DFT results

According to LDA, the neutral In_Zn defect in Au2Zn2In (space group P4/mbm) (30-atom cell) has a density of states within about 0.4 eV of the Fermi energy of 0.307 states/eV per atom.
At the HSE06 level, a neutral Mg vacancy in Ca2MgNi2 (space group P4/mbm) (30-atom cell) shows a density of states within about 0.4 eV of the Fermi energy of 0.457 states/eV per atom.
According to r2SCAN, Pt substituting for Pd (site 4 of 4) in YTi2Pd9 (space group P4/mmm) (1 in 18) has a density of states within about 0.4 eV of the Fermi energy of 0.291 states/eV per atom.
At the r2SCAN-L level, the neutral Nb_Pt defect in Nb6VPt (space group I4/mmm) (32-atom cell) shows a density of states within about 0.4 eV of the Fermi energy of 1.046 states/eV per atom.